formula; symmetry; case; theory; remark; isotropic hyperfine coupling constant of ¹⁷⁷Hf [MHz]; axial part (A∥ − A_iso)/2 of the ¹⁷⁷Hf hyperfine tensor [MHz]
HfO2; Pca21; F on O's site next to N on O's site, charge -1, spin 1/2, on the O site with 3 Hf at a mean 2.10 Å and the O site with 4 Hf at a mean 2.18 Å, about C1 symmetry, nucleus: Hf with 7 O at 2.06 to 2.25 Å, 3.15 Å from the atom with the most spin; PBEsol on HSE06 geometries; "hardly checked against measurements for such a metal; this charge is never the stable one; the electron may be partly the host's own; the orbital term is left out, and may be large; the isotropic part lacks core polarization"; 2.03; 8.28
ordered Hf₀.₅Zr₀.₅O₂; Pc, monoclinic; (Ti_Hf + Sc_Hf) complex, polar orthorhombic phase, Hf and Zr in alternate (001) planes, charge 0, spin 1/2, about C1 symmetry, nucleus: Hf with 7 O at 2.02 to 2.41 Å, 4.68 Å from the atom with the most spin; r²SCAN on HSE06 geometries; "hardly checked against measurements for such a metal; a lower, rearranged state exists; the isotropic part lacks core polarization"; 0.02; 0.96
hafnon (HfO₄Si); -; (Ti_Hf + P_Si) complex, charge -2, spin 1/2, about C1 symmetry, nucleus: Hf with 8 O at 2.10 to 2.30 Å, 3.65 Å from the atom with the most spin; DD-PBE0 on HSE06 geometries; "hardly checked against measurements for such a metal; the isotropic part lacks core polarization"; 5.17; 0.37